We ran r2SCAN on Mg4CoIn (Immm) and found that its (ρλ)_max (worst transport axis) is 52.1 ×10⁻¹⁶ Ω m². When Ag14 Al1 Zn1 (Amm2) is calculated with r2SCAN, the (ρλ)_max (worst transport axis) is 12.3 ×10⁻¹⁶ Ω m². We ran r2SCAN on Au3 Ge4 Pd1 Y2 (P-4m2) and found that its (ρλ)_max (worst transport axis) is 30.4 ×10⁻¹⁶ Ω m². We ran r2SCAN on Ba2SrPt9 (R-3m) and found that its (ρλ)_max (worst transport axis) is 29.2 ×10⁻¹⁶ Ω m².